DFT results

According to PBE, PtPdGe2 (space group Pmc21) has a unit-cell edge length a of 3.697 angstrom, a b-axis lattice constant of 6.248 angstrom, a cell length c of 5.802 angstrom, a ρ of 11.07 g/cm³, an average nearest-neighbor distance of 2.514 angstrom and a minimum interatomic distance of 2.500 angstrom. According to r²SCAN, copper replacing zinc (site 2 of 2) in MgCd3Zn2O6 (space group P3m1) (25% Cu doping) has a unit-cell edge length a of 3.438 angstrom, a cell length c of 16.43 angstrom, a mean dopant-site bond length (CN = 4) of 1.981 angstrom and a volumetric strain based on volume per atom of -0.437 %. At the PBE level, ordered Sc0.75In0.25N (space group Cmmm) shows a unit-cell edge length a of 6.419 angstrom, a b-axis lattice constant of 9.165 angstrom, a cell length c of 3.233 angstrom, a ρ of 5.338 g/cm³, an average nearest-neighbor distance of 2.253 angstrom and an average distance from Sc to its 6 nearest neighbors of 2.267 angstrom. At the PBEsol level, Ba substituting for K (19-fold site) in K2Ag8Te3Se3 (space group Pmm2) (1 in 4) shows a unit-cell edge length a of 4.268 angstrom, a b-axis lattice constant of 10.59 angstrom, a cell length c of 8.646 angstrom, a mean dopant-site bond length (CN = 19) of 3.877 angstrom and a volumetric strain based on volume per atom of -0.116 %. At the r2SCAN+D3(BJ) level, ZrSn2S6 (space group C2/m) shows a unit-cell edge length a of 13.37 angstrom, a b-axis lattice constant of 3.657 angstrom, a cell length c of 8.790 angstrom, a ρ of 4.167 g/cm³, an average nearest-neighbor distance of 2.559 angstrom and a β (conventional cell) of 105.0 °. At the PBE+D3(BJ) level, Bi5SbSeTe8 (space group Cm) shows a unit-cell edge length a of 20.17 angstrom, a b-axis lattice constant of 4.330 angstrom, a cell length c of 14.14 angstrom, a ρ of 7.723 g/cm³, an average nearest-neighbor distance of 3.060 angstrom and a β (conventional cell) of 127.9 °. As measured, TiC (Fm-3m) has a density of 4.91 g/cm³ (293 K). At the PBEsol level, TiC (space group I4/mmm) shows a unit-cell edge length a of 3.037 angstrom, a cell length c of 4.295 angstrom, a ρ of 5.021 g/cm³, an average nearest-neighbor distance of 2.147 angstrom and an average distance from Ti to its 6 nearest neighbors of 2.147 angstrom. According to PBEsol, indium replacing aluminum in chalcopyrite Ga0.5Al0.5P (1 out of 8) has a unit-cell edge length a of 5.485 angstrom, a cell length c of 10.94 angstrom, a mean dopant-site bond length (CN = 4) of 2.502 angstrom and a volumetric strain based on volume per atom of 1.337 %. At the PBE level, zirconium replacing tantalum in ordered Ta0.5Nb0.5Co3 (space group P4/mmm) (1 out of 4) shows a unit-cell edge length a of 3.641 angstrom, a cell length c of 7.280 angstrom, a mean dopant-site bond length (CN = 12) of 2.612 angstrom and a volumetric strain based on volume per atom of 0.795 %. According to PBE+D3(BJ), TiMoS2Se2 (space group P3m1) has a unit-cell edge length a of 3.284 angstrom and a cell length c of 24.49 angstrom. At the PBE+D3(BJ) level, iodine replacing tellurium (site 2 of 3) in Bi2Te2Se (space group P2/m) (12.5% I doping) shows a unit-cell edge length a of 7.579 angstrom, a b-axis lattice constant of 4.332 angstrom, a cell length c of 10.12 angstrom, a mean dopant-site bond length (CN = 6) of 3.331 angstrom and a volumetric strain based on volume per atom of 1.486 %. At the r2SCAN+D3(BJ) level, HfPtSe3Te (space group Pm) shows a unit-cell edge length a of 6.142 angstrom, a b-axis lattice constant of 3.773 angstrom, a cell length c of 6.252 angstrom and a β (conventional cell) of 90.55 °.